Calculated properties

r2SCAN+rVV10 run on HgVO3 (space group P-1) finished: elastic tensor component C44 = 33.8 GPa, elastic tensor component C55 = 21.0 GPa, elastic tensor component C66 = 22.5 GPa, elastic tensor component C14 = -5.0 GPa, elastic tensor component C15 = -7.2 GPa, elastic tensor component C16 = 7.9 GPa